Computed values

With DFT (PBEsol), we obtain for Pd3NiSiGe3 [Pm, #6] a DOS within ~0.4 eV of EF of 0.294 states/eV per atom and a Pd4SiGe3–Ni4SiGe3 mixing energy (P21/m endmembers as reference) of 16.86 meV per atom.
With DFT-LDA, we obtain for argutite (germanium dioxide) a theoretical bandgap of 1.87 eV. As measured, it has a band gap of 4.68 eV (rutile).
With DFT (PBEsol), we obtain for Zn4MgSSe4 [R3m, #160] a unit-cell edge length a of 3.977 angstrom, a unit cell dimension c of 49.06 angstrom, a density ρ of 4.699 g/cm3, an avg. NN distance rNN of 2.416 angstrom and a smallest interatomic separation of 2.320 angstrom.
Calculations on GaInSSe [R3m, #160] with HSE06@PBE yield a theoretical widest band gap in the vicinity of the Fermi level of 1.207 eV and a theoretical electronic gap between occupied and empty levels of 1.207 eV.
With HSEsol, we obtain for Au6Cs4S5 [P31m, #157] a theoretical widest band gap in the vicinity of the Fermi level of 3.048 eV and a theoretical electronic gap between occupied and empty levels of 3.048 eV.
Calculations on the (11-20) surface plane of WZ aluminum arsenide (t_film = 6.0 Å) with HSE06@PBE yield an EA of 4.23 eV. In experiments on AlAs (F-43m), the electron affinity is 3.5 eV (300 K).
With DFT (PBE), we obtain for B substituting for C (4-fold site) in a sheet of Pb3SiC2 (1 in 8) a DOS within ~0.4 eV of EF of 0.297 states/eV per atom.
Calculations on a Pb atom occupying a Sb lattice site (PbSb) (site 1 of 2) in Sb4Se3Te3 [P-1, #2] (1 out of 12) with rVV10 yield an energy of substitution of -0.33 eV.
With DFT (PBE), we obtain for Sn3HfSi2Ge2O16 [Pmm2, #25] a density ρ of 6.400 g/cm3, an avg. NN distance rNN of 1.887 angstrom, a unit-cell edge length a of 6.460 angstrom, a lattice parameter b of 6.580 angstrom, a unit cell dimension c of 6.056 angstrom and a mean nearest-neighbour (NN) distance of tin for a coordination number of 6 of 2.065 angstrom.
With DFT-LDA, we obtain for the (311) surface of PdAl2 [Fm-3m] (8.9 Å film) a theoretical bandgap of 0.00 eV.
Calculations on a sheet of Sc2Se2Te [R3m] (3 layers) with rev-vdW-DF2 (remark: doubtful) yield an E_vac − E_VBM of 5.61 eV.
Calculations on AlBNP [P-6m2] (under +1.5% of biaxial strain in the (0001) plane (on the ordered crystal's own axes)) with HSEsol yield a theoretical widest band gap in the vicinity of the Fermi level of 1.187 eV and a theoretical electronic gap between occupied and empty levels of 1.187 eV.
With r²SCAN+SOC, we obtain for S substituting for C in Nb4WCN4 [P3m1] (1 in 4) (remark: doubtful: it includes the strain energy of another functional's geometry) an energy of substitution of -0.14 eV.
With PET-MAD-S 1.6 (machine-learned potential), we obtain for Hf4CN3 [R-3m, #166] a cell volume per atom of 11.9 Å^3/atom.
With DFT-LDA, we obtain for Sb2SeTe2 [R3m, #160] (remark: doubtful: it includes the strain energy of another functional's geometry) a heat of formation of -0.15 eV atom⁻¹.
Calculations on the (0001) surface of AuAg2 [P-3m1] (14.5 Å film) with revPBE yield a theoretical bandgap of 0.00 eV.